Simulation summary

We ran MACE-MPA-0 (machine-learned potential) on CuAu-ordered In0.5Ga0.5P (P-4m2) ((001)-plane biaxial strain: -2%) and found that its volume per atom is 23.3 Å³ per atom.